{"compound": "clean Mo(110)", "system": "ordered monolayer of the carboxylic acid C7H6O2 (R-COOH → RCOO* + ½ H2, R = phenyl), 4.09 molecules per nm², 2 per cell", "method": "BEEF-vdW on rev-vdW-DF2 geometries", "remark": "this kind of calculation missed its lab check; such changes were mostly too negative; a carboxylate has bent over, and binds through its carbon too", "coating-induced work function change [eV]": -0.75}
{"compound": "amorphous form of InGaZnO₄", "system": "O atom (bonded to 2 Ga and 1 Zn; 2.83 Å from the defect) at an O vacancy holding two H (charge 0; as two H on metals; the missing O was bonded to 1 In, 1 Ga and 1 Zn; nearest metals Ga at 1.9 Å, Zn at 2.3 Å, In at 2.5 Å, Ga at 2.8 Å and Ga at 3.1 Å)", "method": "LAK on r2SCAN geometries", "remark": "such values missed their lab check; a learned potential made the glass; includes a lasting rearrangement of the glass", "¹⁷O quadrupole coupling constant (C_Q) [MHz]": 5.70}
{"compound": "germanium substituting for silicon near the interface of amorphous SiO₂ on amorphous InGaZnO₄, model 2", "system": "2.5 Å into the amorphous SiO2 from interface 1", "method": "TASK", "remark": "one site in one model; shallow levels aren't counted", "equilibrium charge state over the entire bandgap of amorphous InGaZnO₄ [e]": 0.00}
{"compound": "amorphous In-Ga-Zn-O (In:Ga:Zn = 1:2:1)", "system": "O atom (neighbours Ga at 1.91 Å (which has 4 O), Ga at 1.95 Å (4 O), In at 2.23 Å (5 O), In at 2.30 Å (4 O); 2.88 Å from the defect) at an O vacancy (charge +1; the missing O was bonded to 3 In and 1 Ga; nearest metals In at 2.4 Å, In at 2.4 Å, In at 2.6 Å, Ga at 2.9 Å and Zn at 3.1 Å)", "method": "HSE06 on r2SCAN geometries", "remark": "not checked against measurements; a learned potential made the glass; it may ionize in a larger cell; this form is never the stable one in HSE06", "isotropic component of the ¹⁷O hyperfine tensor [MHz]": -147, "principal value of A(¹⁷O) with the smallest magnitude [MHz]": -133, "¹⁷O hyperfine principal value (intermediate in magnitude) [MHz]": -135, "¹⁷O hyperfine coupling Azz (largest-magnitude principal value) [MHz]": -175}
{"compound": "Ni1 Si2", "system": "(113) face, fluorite structure, unreconstructed, terrace ending in a whole Si-Ni-Si layer, vicinal to (111), third lowest-energy edge termination in PBEsol at midway chemical potentials, whose least coordinated atom is Ni with 4 neighbours, with 1 fewer Si atom per period than the crystal and its terraces would have", "method": "LDA on rescaled PBEsol geometries", "remark": "not checked against measurements", "surface energy σ (chemical potentials midway between the pure elements' limits) [J m-2]": 1.9}
{"compound": "C", "space_group": "Fd-3m", "system": "Ga on C's site, net spin 1 μB at charge 0 and 0 μB at charge -1", "method": "HSE06", "remark": "the carrier changes its orbital on the way; such barriers missed their lab check, and real ones can be far lower", "ΔEb for h⁺ capture (Marcus), initial charge state -1 [eV]": 0.64}
{"compound": "intergranular diffusion of Fe along the Σ5 (210)[001] symmetrical tilt boundary in fcc Cu", "method": "r2SCAN", "remark": "this method missed its lab check", "Em^[001] (Fe interstitial/interstitialcy) [eV]": 0.91}
{"compound": "FNO on the hydroxylated (0001) face of alpha-phase Al₂O₃ bearing 15.3 bridging OH nm⁻²", "system": "coverage 0.73 per nm², intact", "method": "ωB97M-V//r2SCAN+rVV10", "remark": "not checked against measurements", "binding energy to the surface (negative if bound) [eV]": -0.40}
{"compound": "clean W(110)", "system": "ethanethiol adsorbed, 1.13 nm² cell, gas at 10 Pa", "method": "transition-state theory on optB88-vdW//r2SCAN+rVV10", "remark": "not checked against measurements", "log10(equilibrium coverage) of the molecularly adsorbed species at 250 °C, as a fraction of sites and with reactions neglected": 0.0}
{"compound": "Al substituting for Co at the Σ3 (112)[1-10] symmetric tilt grain boundary in fluorite CoSi2", "system": "one solute atom per 1.04 nm²", "method": "PBEsol", "remark": "not checked against measurements; the fracture surfaces are metastable", "Rice-Wang change in work of separation per solute atom, solute left in its as-cleaved position (negative if embrittling) [eV]": -2.05}
{"compound": "wurtzite GaN", "space_group": "P63mc", "system": "As on N's site, charge +1, spin 1/2, about C1 symmetry, nucleus: Ga with 3 N at 1.91 to 1.93 Å and 1 As at 2.31 Å, 2.31 Å from the atom with the most spin", "method": "HSE06", "remark": "the isotropic part lacks core polarization", "Fermi contact term for ⁶⁹Ga [MHz]": -65.7, "anisotropic part (A∥ − a_iso)/2 of the ⁶⁹Ga hyperfine interaction [MHz]": 15.0}
{"compound": "Ge–Si bond cleavage in GeH₂(SiH₃)-SiH₃ (a cluster model of SiGe) by HF together with H₃O⁺ in aqueous solution", "system": "3 further explicit waters, etchant at 1 mol/L, its parts already together, direct path with no adduct", "method": "ωB97M-V/C-PCM//B3LYP-D4", "remark": "this method missed its lab check", "G_rel of the reactant complex (RC) at 25 °C, with the infinitely separated reactants set to zero [kJ/mol]": 45.1, "relative free energy of the first TS at 25 °C (Ge–F formation, Ge–Si rupture and H transfer, separated reactants taken as zero) [kJ/mol]": 267.0, "ΔG(INT) relative to isolated reactants (bond cleaved, new group on central atom, T = 25 °C) [kJ/mol]": 260.8, "G(TS2) − G(separated reactants) for H transfer at 25 °C [kJ/mol]": 263.9, "Gibbs free energy of the product complex relative to the separated reactants at 25 °C [kJ/mol]": 20.6}
{"compound": "reaction Ir(MeCp)(chd)* → Ir(chd)* + (MeCp)* on Ir(111) precovered with 5.0 O per nm²", "system": "1.61 nm² cell, chd: 1,3-cyclohexadiene", "method": "harmonic transition-state theory on rev-vdW-DF2", "remark": "this method missed its lab check on clean surfaces' barriers; the barrier may be too high, as the path starts above the reactants' lowest state; DFT didn't follow the whole path; may be too fast, as any rise to the separated fragments isn't counted", "log10(kf/s⁻¹) at 200 °C": 5.0, "log10(kf/s⁻¹) at 300 °C": 6.5, "log10(kf/s⁻¹) at 400 °C": 7.6}
{"compound": "AlB2-type CaGa₂", "space_group": "P6/mmm", "system": "r2SCAN structure", "method": "LAK", "remark": "the lattice has imaginary phonons at 295 K in one or more functionals", "resistivity–mean free path product for transport along a, constant-λ approximation [×10⁻¹⁶ Ω m²]": 16.4, "(ρ₀λ)_c, constant mean free path [×10⁻¹⁶ Ω m²]": 15.2, "ρ·λ (constant-MFP model, with ρ taken as 3/Tr σ) [×10⁻¹⁶ Ω m²]": 16.0}
{"compound": "m-HfO₂", "system": "H-F pair (Hᵢ–F_O), on the O site with 4 Hf neighbours at a mean 2.20 Å, net spin 1 μB at charge -1 and 0 μB at charge -2, in a metastable form at charge -1", "method": "HISS", "remark": "it has rearranged away from the named sites; one charge is never the lowest (negative U); the host also self-traps holes; such values missed their lab check", "Eem^vert (h⁺ capture, initial q = -2) [eV]": 4.92}
{"compound": "cubic perovskite SrTiO₃", "system": "Ta substitutional on Ti (Ta_Ti)", "method": "DD-RSH-CAM", "nearest-neighbour Ta–O distance, charge state +1 [Å]": 1.96, "Ta dopant offset from the lattice site at q = +1 [Å]": 0.00}
{"compound": "Cl⁺ fragment ion production via e⁻ + MoO₂ClBr → MoO₂Br + Cl⁺ + 2e⁻ in the gas phase", "method": "PBE0-D3(BJ)//ωB97X-D3(BJ)", "remark": "not checked against measurements", "thermochemical threshold at 0 K [eV]": 17.19}
{"compound": "polar orthorhombic (Pca21) HfO2 with Y on 3.12% of the cation sites and Ta on 3.12% of the cation sites", "system": "stress-free, one quasi-random Hf30YTaO64 cell, uniform polarization reversal with the polar and spacer layers swapping roles", "method": "LDA", "remark": "the same calculation in r2SCAN+rVV10 missed its lab check; another path to the same state is lower; real films switch at far lower fields", "intrinsic coercive field from the maximum slope of the switching path, forward [MV/cm]": 20.3, "intrinsic coercive field for backward switching, from the steepest slope of the energy path [MV/cm]": 20.8}
{"compound": "rock salt AlN with Zn on 4.17% of the cation sites and Ti on 4.17% of the cation sites", "system": "stress-free, one quasi-random Al44Zn2Ti2N48 cell", "method": "r2SCAN+rVV10", "mean Bader charge on Al atoms [e]": 2.54, "mean Bader charge on Ti atoms [e]": 2.12, "mean Bader charge on Zn atoms [e]": 1.22, "mean Bader charge on N atoms [e]": -2.47}
{"compound": "CsCl-type NiAl(110)/3.4 O atoms per nm²/CsCl-type NiAl(110) junction", "system": "listed from the bottom up, close-packed rows parallel", "method": "r2SCAN", "remark": "this method missed its lab check; an idealized interface; it has moments that may be an artifact", "minimum work of separation [J m-2]": 2.88}
{"compound": "initially bare InP(110) surface at HCl coverage of 0.7 nm⁻²", "system": "removal of one surface atom as InCl(g), 1.47 nm² cell", "method": "RPBE//r2SCAN+rVV10", "remark": "not checked against measurements; an upper bound", "minimum removal energy over the sites sampled, any ligands coming from the surface [eV]": 1.57}
{"compound": "tetragonal (P42/nmc) HfO₂ co-doped with 12.5 at.% Al and 12.5 at.% Ta (cation basis)", "system": "stress-free, one quasi-random Hf24Al4Ta4O64 cell", "method": "r2SCAN+rVV10", "remark": "not checked against measurements; the tetragonal cell is distorted, and is tetragonal only on average", "average high-frequency dielectric constant ε∞": 4.63}
{"compound": "CH₂CHCHCHO adsorbate on Rh(211)", "method": "optB88-vdW//rev-vdW-DF2", "remark": "the same calculation in rev-vdW-DF2 missed its lab check", "formation energy relative to CH₄(g), H₂O(g) and H₂(g) [eV]": 2.51}
{"compound": "wurtzite ZnO", "system": "vacancy-Ga pair (V_Zn–Ga_Zn), in the lowest form on its migration path", "method": "r2SCAN", "remark": "a rival form or path lies close; not checked against measurements", "charge-state -1 relaxation volume, Fermi level pinned to the valence band edge [Å3]": -1.0, "relaxation volume of the defect with charge -1, electron chemical potential at the CBM [Å3]": -2.6}
{"compound": "clean Ru(0001)", "system": "In atom (in C2H6In; bonded to 2 C, and to 3 Ru of the surface) of the adsorbed product of the step InMe3 → InMe2* + Me*, coverage 0.99 per nm²", "method": "RPBE ΔSCF on r2SCAN+rVV10 geometries", "remark": "its lab check passed, but had no case like this; its calibration, in a metal, may not carry over; the product may have lower forms", "In 3d5/2 binding energy (referenced to the Fermi level, calibrated to one measured line) [eV]": 443.46}
{"compound": "elementary step AlCl₂* + CoCl₂* → AlCl₃* + CoCl* on Al/Co-terminated CoAl(110)", "method": "rev-vdW-DF2", "remark": "this method puts whole depositions too far uphill; the program warned about an electronic state", "reaction energy for separately adsorbed reactants and products [eV]": -0.14}
{"compound": "the reaction Al(N(CH3)2)2Cl* → Al(N(CH3)2)2* + Cl* on Al/Sc-terminated Al3Sc(111)", "method": "RPBE//rev-vdW-DF2", "reaction barrier measured from the adsorbed reactant [eV]": 0.37, "transition-state energy referenced to the vapour-phase reactant [eV]": -0.21}
{"compound": "the gas-phase dissociative ionization e⁻ + InHMeCl → InMeCl⁺ + H + 2 e⁻", "method": "ωB97M-V//ωB97X-D3(BJ)", "remark": "not checked against measurements", "thermochemical threshold at 0 K [eV]": 9.85}
{"compound": "CHCHC adsorbed on Mo/N-terminated β-Mo2N(001)", "method": "RPBE//rev-vdW-DF2", "remark": "the same calculation in rev-vdW-DF2 missed its lab check", "reaction energy of formation from gaseous CH₄ and gaseous H₂ [eV]": 4.37}
{"compound": "the reaction CH3I* → CH3* + I* on Si-terminated TaSi2(10-12)", "method": "harmonic transition-state theory on r2SCAN+rVV10//rev-vdW-DF2", "remark": "the same calculation in rev-vdW-DF2 missed its lab check on barriers; the surface itself rearranges", "log10(k_rev/s⁻¹) at 300 °C, per site at unit coverages": -8.6}
{"compound": "amorphous In-Zn oxide (In:Zn = 1:2)", "system": "Zn atom (bonded to 4 O at 1.94 to 2.07 Å), defect-free, quenched sample 2", "method": "r2SCAN", "remark": "such values missed their lab check; a learned potential made the glass", "nuclear quadrupole coupling constant C_Q of ⁶⁷Zn [MHz]": -19.3, "quadrupolar asymmetry": 0.84}
{"compound": "hexagonal Rh3 Si2 Y1", "space_group": "P6/mmm", "system": "r2SCAN structure", "method": "r2SCAN + Boltzmann transport with a constant relaxation time", "remark": "this method missed its lab check on Hall coefficients for a constant mean free path; so anisotropic that a polycrystal's value can lie far from the mean", "ordinary low-field Hall coefficient RH for B ∥ a at 295 K (negative for electrons) [×10⁻¹⁰ m³/C]": 1.11, "normal Hall coefficient at 295 K in a weak magnetic field parallel to c (negative for n-type conduction) [×10⁻¹⁰ m³/C]": -7.12, "direction-averaged ordinary low-field Hall coefficient RH at 295 K (negative for electrons) [×10⁻¹⁰ m³/C]": -1.63}